Calculated properties

- gas-phase reaction Hf(N(CH3)2)3Cp + SiH(NH2)3 → HfH(N(CH3)2)2Cp + Si(NH2)3(N(CH3)2), second reactant: a molecular model of a hydride on nitride; surface modeled: silicon nitride: r2SCAN-D4//ωB97X-D3(BJ) (remark: not checked against measurements) 298 K reaction enthalpy 18.5 kJ/mol